Computed values

Q: What does rev-vdW-DF2 give for TaC [P3m1] (at 2 GPa)?
A: The electronic density of states near the Fermi level (within about 0.4 eV) is 0.402 states/eV per atom.